crystal	case	functional	remark	result
first transition state in the aqueous oxidation of the Si-Ge bond of SiH-Ge at a corner of a ten-atom cage cut from silicon and capped with H, as on a (111) face, with Si elsewhere (a cluster model of SiGe) by HO2⁻	3 further explicit waters, etchant at 1 mol/L, multistep oxidation; at this point: Si-O forms	ωB97M-V/SMD//B3LYP-D4	-	Wiberg bond order (WBO) of the silicon–germanium bond to the leaving group 0.98; central Si atomic charge (IAO) 0.20 e; charge of the departing Ge atom in the intrinsic atomic orbital basis 0.09 e; Wiberg bond index of the forming Si–O bond 0.12
C* on Co/Si-terminated CoSi(100)	C areal density 1.3 nm⁻², minimum-energy site	BEEF-vdW on rescaled rev-vdW-DF2 geometries	the same calculation in rev-vdW-DF2 missed its lab check on pure metals; the clean slab may be magnetic	energy change for decomposition of gaseous CH4 into adsorbed C and 2 H2(g) (negative if energy is released) 2.78 eV
HF-covered MgO(100) (5.7 HF/nm², initially bare)	reaction HF(g) → HF(surface, split or whole), 1.41 nm² surface cell	RPBE//r²SCAN+rVV10	not checked against measurements; a rebuilt layer, which a real surface needn't reach	average reaction energy from zero to this coverage -1.44 eV; average reaction energy from 2.8 per nm² to this coverage -1.80 eV
interstitial O in amorphous In-Ga-Zn oxide (In:Ga:Zn = 4:1:1)	at a site where it rests at charge 0 as a peroxide ion, with O bonded to In at 2.15 Å, In at 2.37 Å, and O bonded to In at 2.15 Å, In at 2.28 Å, In at 2.38 Å	HSE06	a learned potential made the glass; not checked against measurements, and a related check on crystals missed; one site in one model	(2-/0) level relative to the valence band maximum 1.76 eV